| compound | space group | system | method | remark | Zr 3d core-level binding energy shift from the defect-free crystal [eV] |
|---|---|---|---|---|---|
| monoclinic ZrO2 | P21/c | interstitial N, charge +1, atom: Zr with 7 O at 2.07 to 2.33 Å and 1 N at 2.47 Å, 2.5 Å from the defect | HSE06 ΔSCF on r2SCAN geometries | such values missed their lab check, which had only other elements | 0.09 |